[r2SCAN+U] TiFe2Ba3O9 in P6_3mc, #186: field gradient Vzz (Ti) = 0.30 ×10²¹ V/m², field gradient's asymmetry (Ti) = 0.00, quadrupole coupling size (Ti) = 1.78 MHz, highest NQR line (Ti) = 0.382 MHz